the reaction CH2NH* → CH2* + NH* on Ru(0001) / r²SCAN+rVV10//rev-vdW-DF2 (remark: not checked against measurements) / reaction energy (each species adsorbed separately) -1.04 eV
hydroxylated monoclinic (-111) HfO2 with surface densities of 2.3 × 10¹⁴ cm⁻² terminal OH, 2.3 × 10¹⁴ cm⁻² bridging OH and 2.3 × 10¹⁴ cm⁻² H2O, surface Hf atom (bonded to 6 O, and to O of the adsorbate; 1.9 Å below the adsorbate-free surface's top heavy atom) beside reacted HCOOH (split into CHO2 (on Hf) and H (on O)), coverage 0.76 per nm² / r²SCAN ΔSCF on r²SCAN+rVV10 geometries (remark: its lab check passed, but had no case like this; its calibration, in a metal, may not carry over; other products may be lower; less sure for a transition metal in a compound) / core-level Hf 4f7/2 binding energy (from the vacuum level of the adsorbate-free surface, calibrated to one measured line) 21.09 eV
antiparallel bilayer of SnS2 on H-MoTe2 in AbA CbA stacking, sites lettered from the bottom, anions in capitals, strained to a common lattice / rev-vdW-DF2 (remark: not checked against measurements; sensitive to the choice of valence shells) / energy relative to AbA BaC stacking 7.09 meV per unit cell / interlayer spacing between the facing atomic planes 3.131 Å
gaseous CoO2⁻, anion of: cobalt dioxide / ωB97M-V//ωB97X-D3(BJ) / ground-state spin multiplicity 5
Co(iPr-dad) adsorbed on Co/Si-terminated CoSi2(110), iPr-dad: 1,4-diisopropyl-1,4-diazabutadiene / RPBE//rev-vdW-DF2 (remark: the same calculation in rev-vdW-DF2 missed its lab check) / formation energy (against Co(s), CH4(g), NH3(g) and H2(g)) 8.40 eV
beta-Si3N4, Ge–P defect pair (Ge_Si–P_Si), charge +1, C1 symmetry, atom: the defect's P, with 4 N as neighbours / PBEsol at r²SCAN's lattice / single-atom (Einstein) wavenumber (stiffest axis, with all other atoms held) 643 cm-1
Cl + Ga system (two neutral atoms in free space), lowest electronic state found, the interaction energy over the bare nuclei's repulsion / scalar-relativistic r²SCAN (remark: not checked against measurements) / screening function (0.5 Å apart) 0.0678 / screening function (0.6 Å apart) 0.0444 / screening function (0.7 Å apart) 0.0291 / screening function (0.8 Å apart) 0.0200 / screening function (0.9 Å apart) 0.0142 / screening function (1 Å apart) 0.0102
OsSi [Pm-3m], randomly distributed substitutional Os on Si sites, 6.1 per 100 lattice sites, or 12% of the Si sites / GGA-PBEsol / shortest distance from Si to the nearest Si 2.69 Å / shortest distance from Si to the nearest Os 2.30 Å / shortest distance from Os to the nearest Os 2.45 Å
HfO2 in the antipolar Pbca structure with a cation-site Ce doping level of 18.8%, stress-free, one quasi-random Hf26Ce6O64 cell / GGA-PBEsol (remark: not checked against measurements) / energy relative to the polar Pca21 phase -3.4 meV per formula unit
porous OSG (SiCOH) network of composition Si27C18O45H54 with three Si atoms for every two methyl groups, reaction Si-O + NH3 → Si-NH2 + H-O of one molecule with one Si-O bond, at one 1.64 Å bond picked for a low transition state, with the attacked Si bonded to 3 O and 1 C, and the leaving O to 2 Si at an angle of 128° to the bond / r²SCAN+rVV10 (remark: the glass is a bond-switching model) / zero-point correction to the energy of the molecule beside the bond before it reacts (relative to the free gas and the empty glass) 0.06 eV / zero-point correction to the transition-state energy (relative to the free gas and the empty glass) 0.07 eV / zero-point correction to the reaction energy (from the free gas and the empty glass) 0.07 eV
indium-doped TiO2 anatase with interstitial hydrogen (2 In in place of Ti and 2 H_int in 8 formula units), lowest arrangement found, stress-free, space group P1, the ideal anatase cell's axes a ≤ b, single domain at 0 K and fixed strain / r²SCAN+rVV10 with PBEsol's Born charges and ε∞ (remark: this method missed its lab check) / mean static permittivity 38.4 / static permittivity along a 30.4 / static permittivity along b 63.6 / static permittivity along c 21.3
bare W(110), surface W atom (bonded to 10 W, and to C and Ru of the adsorbate; 0.1 Å above the adsorbate-free surface's top heavy atom; one of 2 alike) beside intact adsorbed (2,4-dimethylpentadienyl)(ethylcyclopentadienyl)ruthenium, coverage 0.88 per nm² / RPBE ΔSCF on r²SCAN+rVV10 geometries (remark: its lab check passed, but had no case like this; partly dissociated, with a bond stretched by over 18%) / core-level W 4f7/2 binding energy (from the Fermi level, calibrated to one measured line) 31.36 eV / core-level W 4f7/2 binding-energy shift (relative to the substrate's own line) -0.03 eV
diamond-cubic Ge [Fd-3m], divacancy (V_Ge–V_Ge), at the measured lattice, charge -3, spin 1/2, about C1 symmetry, nucleus: Ge with 3 Ge at 2.49 to 2.53 Å, 4.28 Å from the atom with the most spin / PBEsol on HSE06 geometries (remark: probably depends on the cell's size; sensitive to the k-mesh) / net spin on the atom (in its Voronoi cell) 0.022 electrons
MeSH adsorbed on hydroxylated anatase TiO2(001), with 4.7 terminal OH per nm², coverage 0.78 per nm², intact / rev-vdW-DF2//r²SCAN+rVV10 (remark: not checked against measurements; the real surface's reconstruction is left out) / adsorption energy (negative if bound) -0.49 eV
SiCl2 adsorbed on Si-terminated IrSi(011) (axes b < a < c) / detailed balance with unit sticking on r²SCAN+rVV10//rev-vdW-DF2 (remark: the same calculation in rev-vdW-DF2 missed its lab check on binding energies; some starts fell apart, so it may be short-lived) / log10 of the desorption rate constant in s⁻¹ (200 °C) -19.7 / log10 of the desorption rate constant in s⁻¹ (300 °C) -13.4 / log10 of the desorption rate constant in s⁻¹ (400 °C) -8.9
Ir(111)-(2×2) with 0.25 ML of O in fcc sites, surface Ir atom (bonded to 9 Ir, and to C of the adsorbate; 1.1 Å below the adsorbate-free surface's top heavy atom) beside intact adsorbed CF, coverage 0.98 per nm² / r²SCAN on r²SCAN+rVV10 geometries (remark: at best metastable, as a reacted form is lower; a bond of the surface opens) / Bader charge of Ir (ground state) 0.07 e / Bader charge of Ir (with the core hole, counting its charge) -0.10 e